First-principles data

Compound	Space group	System	Method	Remark	Result
Si	-	Au substitutional adjacent to a Na interstitial defect, total spin moment of 1 μB in the +1 charge state and 0 μB in the 0 charge state	HSE06	the spin is unsure; such values missed their lab check	emission width at 0 K (electron capture at charge +1) 0.11 eV; emission width at 0 K (hole capture at charge 0) 0.11 eV
GaAs	-	Ag atom occupying a Ga lattice site, total spin moment of 1 μB in the -1 charge state and 0 μB in the -2 charge state	HSE06	such values missed their lab check	emission width at 0 K (electron capture at charge -1) 0.10 eV; emission width at 0 K (hole capture at charge -2) 0.09 eV
ordered Hf0.5Zr0.5O2	Pc, monoclinic	Rh atom occupying a Hf lattice site, total spin moment of 1 μB in the 0 charge state and 0 μB in the -1 charge state	HSE06	the host also self-traps holes; such values missed their lab check	emission width at 0 K (hole capture at charge -1) 0.50 eV
wurtzite AlN	P63mc	Pt on Al's site, net spin 2 μB at charge -1 and 1 μB at charge -2	DD-r2SCAN	such values missed their lab check	emission width at 0 K (electron capture at charge -1) 0.38 eV; emission width at 0 K (hole capture at charge -2) 0.42 eV
monoclinic ZrO2	-	C atom occupying an O lattice site, O site surrounded by 3 Zr atoms averaging 2.09 Å away, m_tot(q = +2) = 2 μB, m_tot(q = +1) = 1 μB, q = +2 not in its ground-state configuration	HSE06	one charge is never the lowest (negative U); such values missed their lab check	emission width at 0 K (electron capture at charge +2) 0.51 eV
zinc-blende BN	-	Mn atom occupying a B lattice site, total spin moment of 4 μB in the 0 charge state and 5 μB in the -1 charge state	r2SCAN	such values missed their lab check	emission width at 0 K (electron capture at charge 0) 0.58 eV; emission width at 0 K (hole capture at charge -1) 0.55 eV
4H-SiC	P63mc	C on Si's site next to Cl on C's site, on the hexagonal site of C and the quasi-cubic site of Si, net spin 0 μB at charge +1 and 1 μB at charge 0	HSE06	depends on the cell's size; such values missed their lab check	emission width at 0 K (hole capture at charge 0) 0.47 eV
m-HfO2	-	C atom occupying an O lattice site adjacent to a Si atom occupying a Hf lattice site, 4-fold Hf-coordinated O site, mean distance 2.20 Å, total magnetic moment 1 μB for q = -1 and 0 μB for q = -2	HISS	one charge is never the lowest (negative U); the host also self-traps holes; such values missed their lab check	emission width at 0 K (hole capture at charge -2) 0.53 eV
c-In2O3	-	Te atom occupying an O lattice site, total spin moment of 1 μB in the +3 charge state and 0 μB in the +2 charge state, with a metastable structure in the +2 charge state	HISS	it has rearranged away from the named sites; one charge is never the lowest (negative U); the host also self-traps holes; such values missed their lab check	emission width at 0 K (hole capture at charge +2) 0.40 eV
GaP	-	Rh atom occupying a Ga lattice site, total spin moment of 0 μB in the +2 charge state and 1 μB in the +1 charge state	r2SCAN	one charge would lose its carrier to a band; such values missed their lab check	emission width at 0 K (electron capture at charge +2) 0.15 eV
wurtzite GaN	P63mc	Ca on Ga's site next to P on N's site, net spin 1 μB at charge +2 and 0 μB at charge +1, in a metastable form at charge +2	HISS	it has rearranged away from the named sites; one charge is never the lowest (negative U); such values missed their lab check	emission width at 0 K (electron capture at charge +2) 0.46 eV
beta-Ga2O3	-	C atom occupying an O lattice site adjacent to a H interstitial defect, O site surrounded by 3 Ga atoms averaging 1.91 Å away, m_tot(q = +3) = 0 μB, m_tot(q = +2) = 1 μB, q = +3 not in its ground-state configuration	HISS	it has rearranged away from the named sites; one charge is never the lowest (negative U); such values missed their lab check	emission width at 0 K (electron capture at charge +3) 0.56 eV
anatase TiO2	-	Fe atom occupying a Ti lattice site, total spin moment of 5 μB in the -1 charge state and 4 μB in the -2 charge state	r2SCAN	one charge would lose its carrier to a band; depends on the cell's size; the host also self-traps holes; such values missed their lab check	emission width at 0 K (hole capture at charge -2) 0.40 eV
hexagonal La2O3	-	C atom occupying an O lattice site, total spin moment of 0 μB in the +6 charge state and 1 μB in the +5 charge state, with a metastable structure in the +5 charge state	HSE06	it has rearranged away from the named sites; one charge is never the lowest (negative U); an unsure charge correction; one vibration describes it poorly; the host also self-traps holes; such values missed their lab check	emission width at 0 K (hole capture at charge +5) 0.37 eV
diamond (C)	-	Mn substitutional, total spin moment of 1 μB in the 0 charge state and 0 μB in the -1 charge state	HSE06	such values missed their lab check	emission width at 0 K (electron capture at charge 0) 0.13 eV; emission width at 0 K (hole capture at charge -1) 0.13 eV
zinc-blende GaSb	F-43m	O on Sb's site, net spin 1 μB at charge 0 and 0 μB at charge -1, in a metastable form at charge -1	HSE06	one charge is never the lowest (negative U); such values missed their lab check	emission width at 0 K (hole capture at charge -1) 0.13 eV